Simulation summary

HSE06@PBE run on trigonal MoWSeS3 in No. 156 finished: calculated band gap Eg = 1.33 eV
DFT (r2SCAN) run on tetragonal TiZrBa2O6 in No. 99 (remark: doubtful) finished: hole effective mass mh* harmonically averaged over directions = 1.284 m_e
PBE+D3(BJ) run on TaHfSe4 in P2/m, sheet, 2 layers finished: energy of cleavage = 0.55 J m-2
DFT (PBE) run on hexagonal Ag2O in P-3m1, (10-11) surface, 12.1 Å film finished: work function Φ = 5.25 eV